First-principles data

When a (101) slab of Ca3Pt2Cu [Pnma] is calculated with r²SCAN, the surface energy is 0.7 J/m².
When the (0001) surface of Sc5Ge3 [P63/mcm] is calculated with r2SCAN+rVV10, the WF is 2.7 eV.
When a (100) slab of murdochite-type Ni6MnO8 [Fm-3m] is calculated with r2SCAN+U, the electron affinity (semilocal DFT) is 3.54 eV and the semilocal ionization energy is 5.89 eV.
We ran r2SCAN+D4 on Ge3AsTe6 [P21/m] and found that its theoretical bandgap energy is 0.0 eV.
When Sn at infinite dilution in Al31Sn [Pm-3m] is calculated with r²SCAN, the dissolution energy of the dopant is 1.14 eV, the dopant solution enthalpy ΔH_sol at the solid solubility limit is 1.14 eV, the volume change per dopant atom is 11.0 Å^3 and the solute-vacancy binding energy is 0.31 eV.
We ran HSE06 on Sm2HgO4 [C2/m] (remark: 4f moments left out) and found that its magnetic moment per atom is 0.0 μ_B/atom.
We ran r²SCAN on orthorhombic neodymium manganite and found that its shear modulus G is 65 GPa and its Young's modulus E is 173 GPa.
We ran r2SCAN+rVV10 on a neutral Hg vacancy defect in LiHg2AlSe4 [I-4] and found that its change in total supercell magnetisation on introducing a vacancy is 0.00 Bohr magnetons.
When a (310) slab of antiperovskite Ni3ZnC (nonmagnetic calculation) is calculated with r²SCAN, the surface energy is 1.9 J/m².
When a (111) slab of La2Cu2Ag [Cmmm] is calculated with LDA, the surface energy is 1.1 J/m².
When Zn2GeSiAs4 [I-4] is calculated with r²SCAN, the V/N is 22 Å³/atom.
When a (11-2) slab of TaV5C4 [C2/m] is calculated with r²SCAN, the surface energy is 2.1 J/m².
When Co8NbRh15S32 [Cm] is calculated with r²SCAN, the V/N is 17 Å³/atom.
When a (100) slab of LiNi3O4 [C2/m] is calculated with r2SCAN+U, the adsorption energy E_ads of NH3 on a surface metal or metalloid cation is -1.35 eV.
When Ag2HgSiTeS3 [Cm] (element: S) is calculated with r2SCAN, with a core hole, the mean S 2p3/2 BE (with core hole) is 161.81 eV and the site-to-site spread in S 2p3/2 binding energy (max − min) is 0.03 eV.
We ran r²SCAN on Sr5Ge3 [I4/mcm] and found that its crystallographic density Dx is 4.14 g/cm³, its energy relative to competing phases is 7 meV atom⁻¹, its cohesive energy of the solid is 3.24 eV per atom and its DOS(EF) is 0.25 per eV per atom.